MgMoF6 (P-31c), +0.8% biaxial strain in the (0001) plane by r2SCAN → volume 13 Å³ per atom